Simulation summary

PBE run on MgZrIr2Sb2(001) surface (space group P-4m2, no. 115) finished: C adsorption energy (PBE) = 2.87 eV